Calculations on a slab model of the monoclinic Hf0.5Zr0.5O2 (011) surface (P21/c, free-standing, 8 cation layers) (Hf/Zr in alternate layers, double-sided adsorption, 2 H2O per side, cell area 38 Å²) with r²SCAN+rVV10 (remark: not checked against measurements; sensitive to the arrangement of H) yield an average bond length d_avg of O coordinated to 3 metal atoms at the surface with lower E_vac of 2.09 Å, a Bader charge averaged over O sites bound to 3 cations on the face of lower vacuum level of -1.31 e, an average bond length of OH bonded to 1 cation on the surface with the lower vacuum level of 1.99 Å, a ⟨q_Bader⟩ for OH coordinated by 1 cation on the lower-E_vac surface of -0.67 e, a mean bond distance of OH bridging 2 cations on the side with the lower vacuum level of 2.13 Å and a mean net charge per OH from Bader analysis (bound to 2 cations, lower-vacuum-level face) of -0.67 e.
Calculations on an isolated slab with 8 metal-atom layers built from bulk antipolar Pbca ZrO2 in the (011) orientation (indexed with a = 10.1 Å, b = 5.3 Å, c = 5.1 Å, coverage of 3 H2O per 74 Å² on each surface) with r²SCAN+rVV10 (remark: not checked against measurements; sensitive to the arrangement of H) yield a mean bond distance from O to its 3 nearest-neighbor cations at the surface where the vacuum level is higher of 2.13 Å, an average Bader charge of 3-fold cation-coordinated oxygen at the higher-vacuum-level surface of -1.32 e, a ⟨d(OH–cation)⟩ for OH bound to 1 cation (higher-vacuum-level surface) of 1.99 Å, a mean net charge per OH from Bader analysis (bound to 1 cation, higher-vacuum-level face) of -0.67 e, an average bond length of 2-fold cation-coordinated OH at the termination with the higher vacuum level of 2.18 Å and an atoms-in-molecules (AIM) charge averaged over OH species bonded to 2 cations on the face with the higher-lying vacuum level of -0.70 e.
Calculations on a Pca2_1 HfO2 (111) slab in vacuum (5 cation layers) (4 adsorbed H2O per face in a 45 Å² cell, negative face given 1 H⁺ taken from the positive face, polar direction c) with r²SCAN+rVV10 (remark: not checked against measurements) yield a mean bond length of oxygen with 3 cation neighbours on the negatively polarised face of 2.11 Å, an average Bader charge of O bonded to 3 cations at the negative polar face of -1.32 e, a mean bond length of oxygen with 4 cation neighbours on the negatively polarised face of 2.17 Å, an average Bader charge of O bonded to 4 cations at the negative polar face of -1.33 e, an average cation–OH bond length for 1-fold coordinated OH on the negative polar surface of 2.16 Å and a Bader charge averaged over OH species bonded to 1 cation at the surface with negative bound charge of -0.68 e.